{"compound": "an O vacancy near the interface of amorphous Al2O3 on amorphous SiO2", "system": "5.9 Å into the amorphous SiO2 from interface 1, at a site bonded to 2 Si", "method": "HISS", "remark": "one site in one model; not converged with the cell's size; the same calculation in HSE06 missed its lab check", "transition level above valence band of amorphous Al2O3 (+2/+1) [eV]": 2.99, "transition level above valence band of amorphous Al2O3 (+1/0) [eV]": 3.26, "transition level above valence band of amorphous Al2O3 (0/-1) [eV]": 6.28}